{"compound": "Zr3Ti6CN2", "space_group": "No. 12", "method": "AM05", "formation enthalpy [eV atom⁻¹]": -0.9}